Simulation summary

AuPd3 (I4/mmm), at p = 2 GPa
functional: DFT-PBEsol
volume: 15.0 Å³/atom

ZnPtBa (P63/mmc), +2% uniaxial deformation along [11-20], cell otherwise fixed
functional: DFT-PBEsol
density of states within about 0.2 eV of the Fermi level: 0.450 states/eV per atom
energy relative to the unstrained cell: 2.962 meV/atom
uniaxial stress, positive in tension: 1.912 GPa

Li3SiF7 (Cm)
functional: DFT-PBEsol
density: 2.262 g/cm³
mean distance to the nearest neighbour: 1.725 Å
lattice constant a: 8.547 Å
lattice constant b: 6.389 Å
lattice constant c: 4.965 Å
β of the conventional cell: 99.85 °

D019 Co3W, uniaxial strain ∥ [0001]: -1%
functional: r2SCAN+rVV10
net magnetic moment: 0.36 μB/atom